Computed values

According to hybrid DFT (HSE06), a (100)-oriented surface of Pd3Ni7 (C2/m, #12) (d_slab = 19.1 Å) has a calculated electronic band gap of 0.0 eV. At the PET-OMAD-S (machine-learned potential) level, the Mg_In defect in CsCl-type RhIn (substituted fraction x = 1/16) shows a substitution energy of -0.6 eV. According to hybrid DFT (HSE06), the W_Cu defect (site 1 of 2) in BaCu3O4 (Cmmm, #65) (substituted fraction x = 1/12) (remark: doubtful) has a calculated widest gap in the density of states around EF of 0.716 eV, a calculated gap between the highest occupied and lowest unoccupied levels of 0.716 eV, a net magnetic moment of the simulation cell (spin only) of 3 Bohr magnetons and a maximum atom-resolved spin moment of 0.647 Bohr magnetons. According to DFT (r2SCAN), ordered Ga0.25Al0.75As0.25Sb0.75 (P3m1, #156) has an E_form of -0.3 eV atom⁻¹. According to MACE-MPA-0+D3(BJ) (machine-learned potential), ordered Hf0.25Zr0.25Ti1.5Pd2InSb (C2, #5) has an E_form of -0.5 eV atom⁻¹. According to DFT (r2SCAN), a (11-20)-oriented surface of BaMnWO6 (P312, #149) (d_slab = 7.6 Å) has a maximum atom-resolved spin moment of 2.630 Bohr magnetons. At the DFT-LDA level, a (100)-oriented surface of CaBiO2I (I4mm, #107) (d_slab = 6.0 Å) shows an IP of 4.3 eV. At the SevenNet-0 (machine-learned potential) level, the Ba_Cs defect in Cs2MgSnTe4 (I-42m, #121) (substituted fraction x = 1/8) shows a substitution energy of -1.3 eV.